## orthorhombic ordered InAs₀.₂P₀.₈ (Cmc2₁)
r2SCAN+rVV10 results
ΔE_f: -0.3 eV atom⁻¹

## monoclinic Ti₂Tl₆O₆S (P2₁/m)
r2SCAN+rVV10 results
ΔE_f: -1.7 eV atom⁻¹

## orthorhombic ordered SnSe₀.₂S₀.₈ (Ama2)
r2SCAN results
ΔE_f: -0.5 eV atom⁻¹

## Be2NOF5 (P3)
r2SCAN+rVV10 results
ΔE_f: -2.5 eV atom⁻¹

## triclinic Ti₅Cr₄GeO₁₈ (P1)
HSEsol results
ΔE_f: -2.8 eV atom⁻¹

## B2O3 (Aea2)
r2SCAN results
ΔE_f: -2.5 eV atom⁻¹
experiment: B2O3 (amorphous): formation enthalpy -297.6 kcal/mol (298 K, glass)

## KMgPO4·H2O (Pc)
r2SCAN results
ΔE_f: -2.2 eV atom⁻¹

## orthorhombic HgGeS (Imm2)
r2SCAN+rVV10 results
ΔE_f: -0.1 eV atom⁻¹

## ScHfTe3 (Imm2)
r2SCAN results
ΔE_f: -1.1 eV atom⁻¹

## orthorhombic Sn₃Ti₈Sr₅O₂₄ (Pmm2)
r2SCAN results
ΔE_f: -3.1 eV atom⁻¹

## tetragonal Re₃TaTi₂ (P4/mmm)
r2SCAN results
ΔE_f: -0.5 eV atom⁻¹

## hexagonal Sb₃O₆B (P6₃/m)
HSE06 results
ΔE_f: -1.6 eV atom⁻¹

## Rb2AgTaSe4 (Fddd)
r2SCAN+rVV10 results
ΔE_f: -1.1 eV atom⁻¹

## rhombohedral Mg₁₃O₁₄ (R-3)
r2SCAN results
ΔE_f: -2.8 eV atom⁻¹

## triclinic Be₅LiNOF₁₂ (P1)
r2SCAN+rVV10 results
ΔE_f: -3.0 eV atom⁻¹

## monoclinic TiHfCu₃LiO₆ (C2)
r2SCAN+U results
ΔE_f: -2.3 eV atom⁻¹

## Sc2ZnC (P4/nmm)
r2SCAN results
ΔE_f: -0.5 eV atom⁻¹

## monoclinic In₃Tl₂Rh₅Nb₅Li₅ (C2)
r2SCAN+rVV10 results
ΔE_f: -0.4 eV atom⁻¹

## tetragonal CoEr₂B₆ (P4/mbm)
r2SCAN results
ΔE_f: -0.6 eV atom⁻¹

## tetragonal BeNd₂RaO₅ (I4/mcm)
r2SCAN results
ΔE_f: -3.2 eV atom⁻¹

## tetragonal In₂CdGeAs₄ (I-4)
rev-vdW-DF2 results
ΔE_f: -0.1 eV atom⁻¹

## monoclinic IrRuSb₅Te (C2/m)
r2SCAN results
ΔE_f: -0.3 eV atom⁻¹

## trigonal CdGe₈Se₂ (P-3m1)
r2SCAN+rVV10 results
ΔE_f: -0.2 eV atom⁻¹

## ZnBeSe2 (I-42d)
HSE06 results
ΔE_f: -0.9 eV atom⁻¹